First-principles data

Compound  Space group  Case  Method  Remark  Result
gallium(III) nitride  -  Mg(Ga)-Mn(Ga), lowest-energy structure taken separately for each charge  DFT-HSE06  not checked against measurements  lowest principal value of the elastic dipole (positive if it expands the crystal) (charge -1, Fermi level at the valence band top) 2.2 eV; middle principal value of the elastic dipole (positive if it expands the crystal) (charge -1, Fermi level at the valence band top) 6.7 eV; highest principal value of the elastic dipole (positive if it expands the crystal) (charge -1, Fermi level at the valence band top) 7.6 eV
cubic yttrium(III) oxide  Ia-3  Ge(Y), 6-fold O-coordinated Y site, mean distance 2.28 Å, total magnetic moment 1 μB for q = -2 and 0 μB for q = -3  DD-r²SCAN  the host also self-traps holes; such values missed their lab check  vertical emission energy if radiative (hole capture at charge -3) 5.16 eV
amorphous indium gallium zinc oxide with an atomic ratio of In:Ga:Zn = 2:1:1  -  Zn atom (bonded to 4 O; 3.61 Å from the defect) at an O vacancy (charge +2; the missing O was bonded to 3 In and 1 Ga; nearest metals In at 2.2 Å, In at 2.3 Å, Ga at 2.4 Å, In at 2.5 Å and In at 3.3 Å)  DFT-r2SCAN  such values missed their lab check; a learned potential made the glass; the sign means little, as η is near 1  quadrupole coupling C_Q of ⁶⁷Zn -16.1 MHz; field-gradient asymmetry η 0.96
protonolysis reaction RuCl3F(g) + HF(g) → RuCl2F2(g) + HCl(g)  -  -  ωB97X-D3(BJ)  -  Ru-F distance (new bond in the first product) 1.84 Å; Ru-F Mayer bond order (new bond in the first product) 0.85; Hirshfeld charge on the Ru in the first product 0.78 e; H-Cl distance (new bond in the second product) 1.28 Å; H-Cl Mayer bond order (new bond in the second product) 0.99
aluminum arsenide  -  V(As), μ_tot(q = +2) = 1 μB, μ_tot(q = +1) = 0 μB  DD-r²SCAN  one charge is never the lowest (negative U)  transition level above valence band (+2/+1) 0.36 eV; transition level below conduction band (+2/+1) 1.99 eV
a Ge vacancy near the interface of SiO2 on Si0.75Ge0.25(110) strained to Si  -  2.8 Å into the Si0.75Ge0.25 from interface 1, at a site bonded to 4 Si, Fermi level at the VBM of Si0.75Ge0.25, against Ge  HISS  one site in one model; includes a wider rearrangement of the stack; not converged with the cell's size; not checked against measurements  formation energy (charge 0) 4.36 eV
β-Si3N4(0001) with 6.0 NH2 and 6.0 NH per nm²  -  Hf atom (in a molecule with no bond to the surface; bonded to 4 N) of intact adsorbed Hf(NEtMe)4, coverage 0.67 per nm²  PBEsol ΔSCF on r²SCAN+rVV10 geometries  its lab check passed, but had no case like this; its calibration, in a metal, may not carry over; less sure for a transition metal in a compound  core-level Hf 4f7/2 binding energy (from the vacuum level of the adsorbate-free surface, calibrated to one measured line) 19.36 eV
Ti-doped Ru(0001)/bilayer graphene coincidence interface  -  1 solute per 0.82 nm², 13:16 surface-cell coincidence, twist 13.9°, graphene strain -1% and -1%  RPBE+D4  the same calculation in r2SCAN missed its lab check; an idealized interface, with no sites tried inside the graphene; its dispersion energy is unsure; its electronic state is unsure  Rice-Wang change in the work of separation per solute atom (negative if embrittling) (solute on the Ru fracture surface) -0.06 eV